Calculated properties

HSE06 on r²SCAN geometries gives a recoiling Sb atom in Sb2Te3 (tetradymite structure, bonded to 6 Te, 140-atom cell at 0 K, at r2SCAN+rVV10's lattice, kicked about 3° off [10-10], 42° from pointing at a bonded neighbour, on a line that passes 2.1 Å from the Te atom 2.4 Å ahead, one trajectory after a recoil of 9.95 eV) (remark: not checked against measurements) an energy stored in the relaxed damage of 0.98 eV.
transition-state theory on r²SCAN+rVV10 predicts that the reaction Si-CH3 + CH3OH → Si-OCH3 + CH4 of one molecule with one Si-CH3 bond in p-OSG (SiCOH) with 2 CH3 per 3 Si (cell composition Si27C18O45H54) (single site chosen for a low-energy transition state: bond length 1.84 Å, Si under attack with 3 O and 1 C neighbors, departing C with 3 H and 1 Si neighbors and angles to the bond of 110°, 111° and 111°) (remark: not checked against measurements; the glass is a bond-switching model; no tunnelling or back reaction) has a log10 of the prefactor in s⁻¹ (including the zero-point term, 25 °C) of 13.7, a log10 of the rate constant in s⁻¹ (once the molecule is beside the bond, 400 °C) of -2.5, a log10 of the rate per bond in s⁻¹ (in equilibrium with the gas at 1 bar, 400 °C) of -6.1, a log10 of the prefactor in s⁻¹ (including the zero-point term, 400 °C) of 12.6, a log10 of the rate constant in s⁻¹ (once the molecule is beside the bond, 900 °C) of 3.6 and a log10 of the rate per bond in s⁻¹ (in equilibrium with the gas at 1 bar, 900 °C) of -1.2.
r²SCAN+rVV10 on rev-vdW-DF2 geometries predicts that an ordered monolayer of the thiol C11H24OS (R-SH → RS* + H*, R = 11-hydroxyundecyl, H* on a surface anion) on bare monoclinic ZrO2(-111) substrate (grafting density 4.51 molecules/nm², 2 per simulation cell) (remark: this kind of calculation missed its lab check; such changes were mostly too negative; protons moved, so the layer isn't quite the equation's product) has a change in work function on coating (the step in the vacuum level, with no band bending) of 0.09 eV.
ωB97M-V//ωB97X-D3(BJ) gives gaseous W(CO)5(py) (name: pentacarbonyl(pyridine)tungsten) a W 5d share of the orbital emptied by vertical ionization of 61 %, a O 2p share of the orbital emptied by vertical ionization of 19 %, a C 2p share of the orbital emptied by vertical ionization of 17 % and a root-mean-square radius of the orbital emptied by vertical ionization of 2.0 Å.